Q: What does hybrid DFT (HSE06) give for SiGe (space group P3m1) (at p = 4.5 GPa)?
A: The change in volume is -4.641 %.

Q: What does DFT (r2SCAN) give for wurtzite ZnTe (at p = 1 GPa)?
A: The change in volume is -1.901 %.

Task: estimate the hybrid DFT (HSE06) result for MgTlO6I (space group P312) (at 12 GPa).
Answer: change in volume -7.177 %

Task: estimate the DFT (r2SCAN) result for Cu4Zn5 (space group I4/mmm) (at p = 4 GPa).
Answer: change in volume -2.869 %

Q: What does DFT (r2SCAN) give for CdMgSSe (space group P3m1) (at p = 2 GPa)?
A: The change in volume is -3.345 %.

Q: What does DFT (r2SCAN) give for alpha-MgH2 (space group P42/mnm) (at 1.5 GPa)?
A: The change in volume is -2.668 %.

Q: What does DFT (r2SCAN) give for Si5Ge3Sn2 (space group R3m) (at p = 2 GPa)?
A: The change in volume is -2.595 %.

Task: estimate the DFT (r2SCAN) result for Al2InP3 (space group I-4m2) (at p = 2 GPa).
Answer: change in volume -2.264 %

Q: What does DFT (r2SCAN) give for AlZn3Ni4 (space group I4/mmm) (at p = 2.5 GPa)?
A: The change in volume is -1.410 %.

Q: What does DFT (r2SCAN) give for GaAlB2N4 (space group R3m) (at 6 GPa)?
A: The change in volume is -2.224 %.

Task: estimate the r²SCAN+D3(BJ) result for NbS2 (space group R-3m) (at 1 GPa).
Answer: change in volume -2.208 %

Task: estimate the DFT (r2SCAN) result for GaN (space group P4_2/mnm) (at p = 8 GPa).
Answer: change in volume -3.967 %

Task: estimate the r²SCAN+D3(BJ) result for Pt2TiSe6 (space group P-3m1) (at p = 2 GPa).
Answer: change in volume -5.062 %

Q: What does DFT (r2SCAN) give for Al6As5Sb (space group P-4m2) (at p = 3 GPa)?
A: The change in volume is -3.756 %.

Task: estimate the DFT (r2SCAN) result for AlB2N3 (space group P3m1) (at p = 10 GPa).
Answer: change in volume -3.153 %

Task: estimate the DFT (r2SCAN) result for chalcopyrite CuGaSe2 (space group I-42d) (at 4 GPa).
Answer: change in volume -4.937 %

Q: What does DFT (r2SCAN) give for HfSiC2 (space group P63mc) (at 2.5 GPa)?
A: The change in volume is -1.380 %.

Q: What does DFT (r2SCAN) give for FeCeGe3 (space group I4mm) (at p = 2.5 GPa)?
A: The change in volume is -2.176 %.

Task: estimate the DFT (r2SCAN) result for AlB2N2P (space group I-4m2) (at p = 5 GPa).
Answer: change in volume -2.145 %

Q: What does DFT (r2SCAN) give for AlInN2 (space group P3m1) (at p = 7.5 GPa)?
A: The change in volume is -4.029 %.

Q: What does DFT (r2SCAN) give for Li2InGaSe4 (space group I-4) (at 6 GPa)?
A: The change in volume is -11.69 %.

Q: What does DFT (r2SCAN) give for GaInScN3 (space group P3m1) (at p = 6 GPa)?
A: The change in volume is -2.665 %.

Task: estimate the hybrid DFT (HSE06) result for Ga2GeSe (space group I-42d) (at p = 4 GPa).
Answer: change in volume -5.819 %

Task: estimate the DFT (r2SCAN) result for AlScN2 (space group R3m) (at p = 6 GPa).
Answer: change in volume -3.267 %